Computed values

Compound	Symmetry	Case	Method	Remark	Result	measured
rock-salt TiN	Fm-3m	(110) surface, 10.5 Å film	GGA-PBE	-	E_vac − E_F 3.14 eV	TiN (Fm-3m): work function = 3.74 eV
ordered MoS1.5Se0.5	P-3m1, #164	Se-site Sb (Sb_Se), 1/6 substitution	LDA	doubtful	cell spin magnetic moment 0.492 μ_B; maximum local spin moment 0.103 μ_B	-
TiTaNbAl9	Fmm2, #42	Al-site Cd (Cd_Al) (next to 8 Al, 1 Nb, 1 Ta and 2 Ti), 1/27 substitution	GGA-PBE	-	energy of substitution 1.25 eV	-
Pd3PtTe4 (10-10)	P-3m1, #164	3.6-Å-thick slab	GGA-PBE	doubtful	near-Fermi-level density of states (DOS, window half-width ≈ 0.2 eV) 0.437 states/eV per atom	-
HfNbS4	P2/m, #10	two-dimensional structure, layer count 2	PBE+D3(BJ)	-	average nearest-neighbour interatomic distance 2.488 Å; thickness t measured between outermost atomic centres 8.799 Å; average layer spacing d_avg 5.756 Å	-
BN	P-6m2, #187	two-dimensional structure, layer count 5	PW91	-	electron effective mass 0.54 mₑ	-
LiSbTe2 (11-20)	R-3m, #166	8.5-Å-thick slab	GGA-PBEsol	-	average nearest-neighbour interatomic distance 2.780 Å; slab thickness between the outermost nuclei 6.667 Å; separation of the closest pair of atoms 2.742 Å	-
ordered Si0.75Ge0.25O2	P-4m2, #115	-	HSE06+D3(BJ)	doubtful: it includes the strain energy of another functional's geometry	energy relative to the composition-weighted average of SiO2 and GeO2 in their Fd-3m forms 8.221 meV/atom	-